Simulation summary

We ran HSE06 on a (111) slab of mawsonite (Cu6Fe2SnS8) (top layer Cu4FeS4, then Cu2FeSnS4, from the bulk band edges) and found that its VBM depth below vacuum is 5.96 eV.